We ran vdW-DF-cx on NbMoV$_2$O$_8$ (Pmmm, #47) (+1.6% biaxial strain in the (001) plane) and found that its net magnetic moment is 0.33 μB/atom.

We ran DFT (PBE) on BaHgO$_2$ (R$\bar{3}$m, #166) (+0.8% uniaxial strain along [1-100]) and found that its mean electron effective mass is 0.58 m_e.

When tetragonal Y4Pd4AlBi (P4/m, no. 83) (+1.5% uniaxial strain along [100]) is calculated with DFT (PBE), the volume is 22.5 Å³/atom.

We ran DFT (PBEsol) on Co$_2$Ni$_6$Si$_3$Ge (P3m1, #156) (at 15 GPa) and found that its volume is 10.1 Å³/atom.